First-principles data

Task: estimate the r2SCAN+rVV10 result for a loss peak (mostly the O-H stretch of hydrogen-bonded OH bonded to Si; the lower in wavenumber of 2 such) in the infrared difference spectrum (after less before, reacting groups only, field normal to the surface, 20 cm-1 line width) of the step O-H* + O-Hf(OH)3* → (O)2Hf(OH)2* + H2O (earlier: HfCl4 binds at O-H and loses Cl as HCl, then H2O replaces the grafted group's Cl with OH, releasing HCl (three times)) on a-SiO₂ with 4.1 surface OH sites per nm² (1.5 nm² supercell) (remark: such values missed their lab check in r2SCAN+rVV10; one small patch, and a learned potential made the glass; the product may have lower forms).
Answer: harmonic wavenumber 3127 cm-1